DFT results

Compound, Space group, Case, Method, Remark, D(E) averaged from about 0.2 eV below to about 0.2 eV above E_F [states/eV per atom]
Pd5Ag2, C2/c, "(001) surface, 10.7 Å film", HSE06, -, 0.843
In4Rh2Ir, -, "(10-11) slab, around 8 Å in thickness, indices relative to the ordered structure's axes, outermost In exchanged for Pb", MS-B86bl, -, 0.609
tetragonal AlAgCoTi, P4mm, "(110) face, 16.1 Å thin film", r²SCAN, -, 0.750
Ag8Ge, -, "(100) slab, ≈9 Å thick, Ag → Li substitution at the outermost Ag sites", PBEsol, doubtful, 0.424
monoclinic HfSbSe4, C2/m, "freestanding sheet, number of layers: 2", HSE06+D3(BJ), -, 0.284
SnPd2Ca, -, "(001) slab, around 11 Å in thickness, indices relative to the ordered structure's axes, outermost Ca exchanged for Cd", N12, -, 0.502
CaScAu4, P4/mmm, "(110) surface, 10.1 Å film", HSE06, -, 0.426
Cu2NiTi, -, "(001) slab, film thickness ca. 10 Å, Miller indices {001} in the underlying tetragonal lattice, Al substitution at the outermost Cu positions", PBEsol, -, 0.468
orthorhombic YGe, Pnma, "(100) face, 3.9 Å thin film", r²SCAN, -, 1.081
YIr2B2, Fddd, -, r2SCAN+SOC, -, 0.425
tetragonal Ir2RuW3, P4/mmm, -, HSE12s, -, 0.500
hexagonal Au2InSb, P-6m2, "(11-20) face, 4.3 Å thin film", MS-B86bl, doubtful, 0.592